DFT results

optB88-vdW//rev-vdW-DF2 predicts that F-precovered Ru(0001) (11.8 F per nm²) with adsorbed CHOH (1.02 nm² surface supercell) (remark: the same calculation in rev-vdW-DF2 missed its lab check on clean surfaces; an adsorbed state may be short-lived) has a change in adsorption energy from the clean surface (positive if weaker) of 0.17 eV.
RPBE//rev-vdW-DF2 predicts that HI adsorbed on Mo(110) precovered with 1.1 PhMe per nm² (1.75 nm² surface supercell) (remark: the same calculation in rev-vdW-DF2 missed its lab check on clean surfaces; an adsorbed state may be short-lived; the clean surface's cell may differ in width) has a change in adsorption energy from the clean surface (positive if weaker) of 0.11 eV.
r2SCAN+rVV10//rev-vdW-DF2 predicts that CH3CH2I adsorbed on the (111) surface of Ir precovered with 2.5 Me-amd per nm² (1.61 nm² cell, Me-amd: N,N'-dimethylacetamidinate) (remark: the same calculation in rev-vdW-DF2 missed its lab check on clean surfaces; the clean surface's cell may differ in width) has a change in adsorption energy from the clean surface (positive if weaker) of 0.51 eV.